Crystal & Symmetry & Functional & Néel point [K] & Magnetic transition temperature (MFA) [K] & Weiss constant θ [K] \\
\hline
Cu2MnTe2 & F-43m & r2SCAN & 13 & 57 & -225 \\